DFT results

reaction RuO(cymene)* → RuO* + cymene* on Ru(10-15), cymene: p-cymene by harmonic transition-state theory on RPBE//rev-vdW-DF2 (remark: a bond is so stretched that an adsorbate may be little more than its pieces; the path may not begin at the reactant's pose) → log10 of the forward rate coefficient in s⁻¹ at 200 °C 10.8, log10 of the forward rate coefficient in s⁻¹ at 300 °C 11.3, log10 of the forward rate coefficient in s⁻¹ at 400 °C 11.6
CH3NCH2* → CH3NCH* + H* on Mo(110) by harmonic transition-state theory on rev-vdW-DF2 (remark: this method missed its lab check on barriers) → log10 of the forward rate coefficient in s⁻¹ at 200 °C 10.7, log10 of the forward rate coefficient in s⁻¹ at 300 °C 11.2, log10 of the forward rate coefficient in s⁻¹ at 400 °C 11.5, log10 of the reverse rate coefficient in s⁻¹ per surface site at 300 °C, for unit coverages of the reacting species 4.5, log10 of the reactive sticking probability at 300 °C 0.0